First-principles data

ZrTi2N3 (zirconium titanium nitride) (space group I4/mmm), [110] axis strained by -2.25%, remaining dimensions unchanged | PET-OMAD-S (machine-learned potential) | total energy per atom referenced to zero strain 9.702 meV per atom | applied uniaxial stress (σ > 0 for tension) -14.15 GPa